Computed values

According to PBEsol ΔSCF on r²SCAN+rVV10 geometries, a C atom (in a molecule with no bond to the surface; bonded to H and 2 N; C-N 1.33 Å) of intact adsorbed 1,2,4-triazole on am-SiO2 with a surface OH concentration of 4.1 per nm² (coverage 0.69 per nm²) (remark: its lab check passed, but had no case like this; one small patch, and a learned potential made the glass; the surface is metastable, as it has a lower form) has a binding energy Eb of the carbon 1s level with respect to the vacuum level of the surface without adsorbates (calibrated to one measured line) of 292.83 eV.
At the r²SCAN ΔSCF on r²SCAN+rVV10 geometries level, a C atom (bonded to 2 H and 2 C; one of 2 alike) of intact adsorbed 3-hexyne on (0001) face of ruthenium with 25% of its hcp hollows filled by oxygen in a 2×2 superstructure (coverage 0.99 per nm²) (remark: its lab check passed, but had no case like this) shows a BE(C 1s) relative to the Fermi edge with single-line experimental calibration of 284.63 eV.
According to RPBE ΔSCF on r²SCAN+rVV10 geometries, a C atom (bonded to O, and to Ir of the surface) of intact adsorbed CO on p(2×2)-O/Ir(111) (0.25 ML, fcc hollow) (coverage 0.98 per nm²) has a BE(C 1s) relative to the Fermi edge with single-line experimental calibration of 285.90 eV.
At the PBEsol ΔSCF on r²SCAN+rVV10 geometries level, a C atom (bonded to 2 O, and to O and Hf of the surface) of intact adsorbed CO2 on hydroxylated m-HfO2(-111) with terminal and bridging OH coverages of 2.3 and 2.3 nm⁻² (coverage 0.76 per nm²) (remark: its lab check passed, but had no case like this; at best metastable, as a reacted form is lower; less sure, as electrons probably drifted into a level that the hole pulls down) shows a binding energy Eb of the carbon 1s level with respect to the vacuum level of the surface without adsorbates (calibrated to one measured line) of 294.56 eV.
According to PBEsol ΔSCF on r²SCAN+rVV10 geometries, a C atom (in C2H5O2; bonded to 3 H and C) of reacted acetic acid (turned into C2H5O2 (with H from the slab, on Si)) on Si(111), with one H on each top Si atom (coverage 0.87 per nm²) (remark: other products may be lower) has a binding energy Eb of the carbon 1s level with respect to the vacuum level of the surface without adsorbates (calibrated to one measured line) of 290.03 eV.
At the r²SCAN ΔSCF on r²SCAN+rVV10 geometries level, a C atom (in C2H5Zn; bonded to 3 H and C) of reacted ZnEt2 (split into C2H5Zn (on Cu) and C2H5 (on Cu)) on bare (111)-oriented copper surface (coverage 0.67 per nm²) (remark: its lab check passed, but had no case like this; other products may be lower) shows a BE(C 1s) relative to the Fermi edge with single-line experimental calibration of 284.31 eV.
According to RPBE ΔSCF on r²SCAN+rVV10 geometries, a C atom (bonded to 3 C and Mg; one of 2 alike) of gaseous bis(ethylcyclopentadienyl)magnesium (Mg(EtCp)2) (isolated molecule) (remark: its lab check passed, but lacked some of these elements) has a C 1s CEBE (vs. vacuum, calibrated to one measured line) of 289.71 eV and a XPS chemical shift of C 1s vs. C bonded to 4 H in CH4(g) of -1.13 eV.
At the PBEsol ΔSCF on r²SCAN+rVV10 geometries level, a C atom (in C4F4; bonded to 2 C, and to Zr of the surface) of reacted hexafluorobutadiene (split into C4F4 (on O and Zr) and 2 × F (on Zr)) on bare m-ZrO2(-111) surface (coverage 0.75 per nm²) (remark: its lab check passed, but had no case like this; other products may be lower; less sure, as electrons probably drifted into a level that the hole pulls down) shows a binding energy Eb of the carbon 1s level with respect to the vacuum level of the surface without adsorbates (calibrated to one measured line) of 289.32 eV.
According to HSE06 ΔSCF on r²SCAN+rVV10 geometries, a C atom (in C9H17N2Zr; bonded to H, 2 C and Zr; one of 5 alike) of the adsorbed product of the step O-H* + ZrCp(NMe2)3 → O-Zr(C5H5)(NMe2)2* + HNMe2 on hydroxylated hexagonal La2O3(0001) surface at a coverage of 10.0 OH nm⁻² (coverage 0.83 per nm²) (remark: its lab check passed, but had no case like this; one of several forms of this termination; the surface is metastable, as it has a lower form; the product may have lower forms; a little less sure, as it converged slowly) has a binding energy Eb of the carbon 1s level with respect to the vacuum level of the surface without adsorbates (calibrated to one measured line) of 288.53 eV.
At the r²SCAN ΔSCF on r²SCAN+rVV10 geometries level, a C atom (bonded to 2 H, C and Zn) of intact adsorbed ZnEt2 on bare (110)-oriented molybdenum surface (coverage 0.89 per nm²) (remark: its lab check passed, but had no case like this; at best metastable, as a reacted form is lower) shows a BE(C 1s) relative to the Fermi edge with single-line experimental calibration of 283.12 eV.
According to PBEsol ΔSCF on r²SCAN+rVV10 geometries, a C atom (bonded to 3 H and Al; one of 2 alike) of intact adsorbed AlMe2Cl on O-terminated TiN(111) (1 ML of O on the sites of the next N layer, with H on one third of the O atoms) (coverage 1.08 per nm²) (remark: its lab check passed, but had no case like this; an idealized termination; the hole is probably overscreened in this small cell) has a BE(C 1s) relative to the Fermi edge with single-line experimental calibration of 283.81 eV.
At the RPBE ΔSCF on r²SCAN+rVV10 geometries level, a C atom (bonded to O and Co; one of 2 alike) of gaseous dicarbonyl(cyclopentadienyl)cobalt (CoCp(CO)2) (isolated molecule) shows a C 1s CEBE (vs. vacuum, calibrated to one measured line) of 292.54 eV and a XPS chemical shift of C 1s vs. C bonded to 4 H in CH4(g) of 1.70 eV.